Computed values

| Crystal | Symmetry | Case | Theory | Electronic density of states near the Fermi level (within about 0.4 eV) [states/eV per atom] |
|---|---|---|---|---|
| V3W | Fm-3m, No. 225 | - | SG4 | 1.370 |
| D024 TiPd3 | P63/mmc | Mg substituting for Ti (site 2 of 2), 1 in 12 | DFT (PBEsol) | 0.292 |
| Ba2CuZnO4 | P4/mmm, No. 123 | copper-site aluminum, 1 in 4 | DFT-LDA | 0.085 |
| Rh2Al5 | P63/mmc, No. 194 | rhodium-site tungsten (12-fold site), 1 in 8 | vdW-DF2 | 0.312 |
| ZrSn3S6Te2 | Cm, No. 8 | - | HSE06 hybrid DFT | 0.135 |
| La2Cu3Ga4Al | P-4m2, No. 115 | lanthanum-site hafnium, 1 in 8 | r2SCAN meta-GGA | 0.403 |
| WPd4 | R-3m | - | DFT (PBEsol) | 1.111 |
| H-phase Ti2AlC | - | titanium-site vanadium, 1 in 16 | HSE06 hybrid DFT | 0.270 |
| SrCa8Mg4 | C2/m, No. 12 | calcium-site tantalum (14-fold site), 1 in 16 | r2SCAN meta-GGA | 1.037 |
| Ca2PdNi3As4 | P-4m2 | neutral Ni vacancy (4-fold site), 30-atom cell | HSE06 hybrid DFT | 0.388 |
| β′-Mg9Si5 | - | magnesium-site indium (4-fold site), 1 in 18 | HSEsol | 0.193 |
| Ba2Ag6In | P-3m1, No. 164 | - | r2SCAN-L | 0.427 |